DFT results

When the (110) facet of TiNiGe half-Heusler (t_film = 11.9 Å) is calculated with GW (G0W0@r2SCAN), the theoretical minimum direct energy gap is 0.485 eV.
We ran HSE06 hybrid DFT on Ga₃Al₂P₃Sb₂ (space group #160) and found that its theoretical minimum direct energy gap is 0.397 eV.